DFT results

* BiF3 (Fm-3m), started as Fm-3m: B3LYP calculated energy gap 6.20 eV
* Cd4S2SeTe (No. 156), P3m1 site ordering, fraction of unlike pairs = 30%: PBEsol calculated energy gap 0.00 eV
* TiZr2HfS8 (No. 115): HSE06 calculated energy gap 1.21 eV
* BiNaO2 (No. 194): HSEsol calculated energy gap 1.15 eV